crystal; symmetry; method; result
Pt2SnSiS2; P21; r²SCAN; V/N 18.0 Å³ per atom
tetragonal Ca2CuZnO4; P4/mmm, #123; HSE06; theoretical band gap 0.00 eV